Computed values

We ran r²SCAN+rVV10 on Hf0.5Zr0.5O2:La (Pca2₁, 6.25% cation-site substitution, 1.56% of O sites vacant for charge balance) (biaxially strained (0%) (001) film, one Hf15Zr15La2O63 special quasi-random supercell, monodomain state, direction 1 the long axis and direction 3 the polar axis, with P measured from fluorite) (remark: not checked against measurements) and found that its effective d33 of a film clamped by its substrate, along the film normal is -4.35 pm/V.